{"formula": "Sr2SiGeF2", "sg": "Cm", "xc": "GW (G0W0@r2SCAN)", "calculated bandgap energy [eV]": 1.43}
{"formula": "ZrSi2O6", "sg": "C2/c", "xc": "HSE", "calculated bandgap energy [eV]": 6.86}
{"formula": "PdRhLa2Ge4", "sg": "Amm2", "xc": "HSE", "calculated bandgap energy [eV]": 0.00}
{"formula": "Sn2Hf6Ge", "case": "(10-10) thin film, film thickness ~13 Å, plane indexed on the ordered lattice, In replacing the outermost Sn atoms", "xc": "HSE", "calculated bandgap energy [eV]": 0.00}